Simulation summary

Crystal & Symmetry & System & Functional & net magnetization [μB/atom] \\
\hline
Cr₃Fe₃N₂ (chromium iron nitride) & P312 & 2/2 superlattice & mBEEF & 0.97 \\
TiCrMo₂C₂N₂ & P3m1 & 1/1 superlattice & r²SCAN & 0.10 \\
Cs₂MnCdBr₆ (cesium manganese cadmium bromide) & P3̄m1 & 1/1 superlattice & PBEsol & 0.50 \\
intermetallic MoPt₃ & Pm3̄m & - & rev-vdW-DF2 & 0.39 \\
intermetallic MoWFe₂Pt₄ & P4/mmm & 2/2 superlattice & PBEsol & 0.82 \\
intermetallic Fe₂Co₂PtNi & P6mm & 1/1 superlattice & r²SCAN-L & 1.61 \\
intermetallic MnFeCo & Cmmm & 1/1 superlattice & LDA & 1.75 \\
intermetallic Fe₂Pt₃Ni & P4/mmm & - & r²SCAN+rVV10 & 1.39 \\